crystal, space group, method, remark, formation energy [eV/atom]
GaAlWO6, No. 113, revPBE, doubtful: it includes the strain energy of another functional's geometry, -2.07
GeBiSb3S7, P3m1, DFT (r2SCAN), doubtful: it includes the strain energy of another functional's geometry, -0.25